DFT results

cubic RbYRuH6 (space group F-43m) | N12 (remark: without LO-TO splitting) | top zone-centre optical mode 1752 cm-1